Simulation summary

r2SCAN+rVV10 predicts that CsCuTeS7 in C2, No. 5 has a formation energy of -0.26 eV/atom.
r2SCAN predicts that a (210)-oriented IrSi surface in P213, No. 198 has a specific surface energy of 1.62 J/m².
r2SCAN predicts that TiWFe4BeSi in I41md has a ρ_calc of 9.13 g/cc, a decomposition energy (negative if stable) of 157 meV/atom and an atomization energy per atom of 5.14 eV/atom.
HSE06 gives Tm2GaSiSe4 in P-3m1, No. 164 (remark: 4f moments left out) a net spin moment of 0.00 μB/atom.
PBEsol gives Ni3Cu2 in C2/m, No. 12 a G of 86 GPa and an elastic modulus (E) of 225 GPa.
r2SCAN gives Mo3Al2C in P4132, No. 213 a formation energy of -0.20 eV/atom.
r2SCAN+rVV10 predicts that a neutral Cu-site vacancy in chalcopyrite CuInTe2 has a net magnetic moment of the vacancy supercell relative to the pristine supercell of 0.00 Bohr magnetons.
r2SCAN predicts that NiPt3 in P4/mmm, No. 123 has a bulk modulus B0 of 254 GPa.
r2SCAN predicts that HfNiP in Pnma has a bulk modulus B0 of 202 GPa.
r2SCAN+rVV10 gives ScGaO3 in Pnma a ρ_calc of 4.63 g/cc, a decomposition energy (negative if stable) of 12 meV/atom and an atomization energy per atom of 6.18 eV/atom.
r2SCAN gives RbMg4AlV4Si16O48 in P-1, No. 2 a ρ_calc of 2.77 g/cc and an atomization energy per atom of 6.16 eV/atom.
r2SCAN+rVV10 predicts that RaCO3 in Pbcm has a net spin moment of 0.00 μB/atom.
r2SCAN+rVV10 gives Cd3ZnTe4 in P63mc a G of 15 GPa and an elastic modulus (E) of 41 GPa.
r2SCAN predicts that LaFeGe2O7 in C2, No. 5 has a bulk modulus B0 of 87 GPa.
HSE06 gives LiSr2Mg2ScN4 in P21/c, No. 14 a computed direct gap Eg^dir of 3.15 eV and a computed Eg (with SOC) of 3.07 eV.
r2SCAN predicts that the (10-1) surface of Mg11InSe8S4 in P1 has a specific surface energy of 0.63 J/m².